First-principles data

Compound & Symmetry & Case & Method & Remark & Result \\
\hline
LaIr2B2N & I4/mmm & +1.6% uniaxial strain along [001], other dimensions held & r²SCAN & without LO-TO splitting & top zone-centre optical mode 1010 cm-1 \\
Al2AsSb & I-42d & +1.2% biaxial strain in the (001) plane & PBEsol & - & lowest Γ-point phonon frequency excluding acoustic modes (imaginary reported as negative) 74.04 cm-1; Tr(κ_L)/3 at room temperature 29.15 W m⁻¹ K⁻¹; κ_L perpendicular to c at room temperature 29.91 W m⁻¹ K⁻¹; c-axis phonon thermal conductivity κ_ph at room temperature 27.62 W m⁻¹ K⁻¹; average κ_L at room temperature (isotopically pure) 29.58 W m⁻¹ K⁻¹ \\
Ir2Nb3Zr3 & R32 & - & HSEsol+SOC & - & electronic density of states near the Fermi level (within about 0.2 eV) 0.579 states/eV per atom \\
Br4InNa2Tl & P2/m & +3% uniaxial strain along [100] & PBEsol & - & lowest Γ-point phonon frequency excluding acoustic modes (imaginary reported as negative) 29.19 cm-1 \\
MgSSeZn & P4/mmm & - & HSE06 & - & lowest Γ-point phonon frequency excluding acoustic modes (imaginary reported as negative) -100.3 cm-1 \\
WS2O & P6/mmm & - & PBEsol & doubtful: the cell and its end members may not have kept one structure & WO3–WS3 mixing energy (P6/mmm endmembers as reference) 2.713 meV/atom \\
B2 AlRh & Pm-3m & - & PET-OMat-S (machine-learned potential) & - & cell volume per atom 13.5 Å³/atom \\
InO8W2Y & P-3m1 & - & PBEsol & - & ΔE_f -2.33 eV per atom \\
Ba2FInO3 & P4/nmm & +2% biaxial strain in the (001) plane & r²SCAN & - & lowest Γ-point phonon frequency excluding acoustic modes (imaginary reported as negative) 41.21 cm-1; ε_∞ (isotropic average) 3.620; directionally averaged long-wavelength refractive index 1.903; Δn (n_e − n_o) -0.051 \\
Ag2HfPt & I4/mmm & - & PBEsol & - & bulk modulus 169 GPa \\
SrMg6Ga2 & P4/mmm & - & SCAN & - & calculated band gap E_g 0.00 eV \\
Zr2Cu3 & P4/nmm & - & MS-PBEl & - & electronic density of states near the Fermi level (within about 0.2 eV) 0.562 states/eV per atom \\
CSi3 & P-3m1 & +3% uniaxial strain along [11-20] & vdW-DF2 & - & cell volume per atom 16.2 Å³/atom \\
Mg2Si2Y & P4/mmm & -0.8% biaxial strain in the (001) plane & r²SCAN & - & perpendicular strain ε_⊥ along the (001) normal 0.243 % \\
PdPtTi6 & Pm-3 & - & PET-OMat-S (machine-learned potential) & - & ΔE_f -0.51 eV per atom \\
Br5KNa4 & R-3m & - & PBEsol & - & m_e* 0.32 m0 \\